Simulation summary

| crystal | symmetry | system | method | average DOS within approximately ±0.2 eV of the Fermi level [states/eV per atom] | spin polarization near the Fermi level [%] | largest on-site spin moment [μ_B] |
|---|---|---|---|---|---|---|
| (101)-oriented GdCo2B2 surface | I4/mmm | 9.9 Å thick layer | PBEsol+U | 0.491 | 14.95 | 6.940 |